First-principles data

compound  space group  functional  rigidity modulus [GPa]  E-modulus [GPa]
inverse Heusler Fe2CoSi  -  r²SCAN  112  287
monoclinic Cs4Ni2Te5S  C2, no. 5  r²SCAN+rVV10  6  16
rhombohedral La2Rh3Al  R-3m, no. 166  r²SCAN  42  112
TiWO5  P21  GGA-PBEsol  68  178
hexagonal V4P3S  P63/mmc, no. 194  r²SCAN  110  251
Ba5Zn3O  P4/nmm  r²SCAN+rVV10  15  37
orthorhombic strontium metaplumbate  -  r²SCAN  57  148
tetragonal Pt4Cu5  I4/mmm, no. 139  r²SCAN  64  175
TiTcSi  P-62m  r²SCAN  132  330
orthorhombic CsSrRuIr3Si2As2  Pmm2, no. 25  r²SCAN  48  117
cubic Sn(TeO3)2  Pa-3, no. 205  r²SCAN  21  52
cubic NaSrSb  F-43m, no. 216  r²SCAN+rVV10  15  38
NaCaSbO4  P21/c  r²SCAN  43  108
antiferroelectric orthorhombic sodium niobium oxide  Pbcm, no. 57  r²SCAN  67  170
monoclinic rhenium(IV) bromide  C2/m, no. 12  r²SCAN+rVV10  12  31
trigonal GaSi2O4(AsO4)  P32, no. 145  r²SCAN+rVV10  30  74
hexagonal ScZr2TaSnC3  P63mc, no. 186  r²SCAN  116  283
Mn4VN5  P63/mmc  r²SCAN  122  309
tetragonal Ba2FeTiO6  I4/mmm, no. 139  r²SCAN  95  233
Li3Cr2VO6  C2/m  r²SCAN+U  82  205
CsAuIn2S4  P-3m1  r²SCAN+rVV10  15  40
monoclinic AgCd3InTeSe4  Cm, no. 8  r²SCAN+rVV10  13  36
rhombohedral bismuth chromite  R3c, no. 161  r²SCAN  76  193
monoclinic La2UO6  Cc, no. 9  r²SCAN  45  114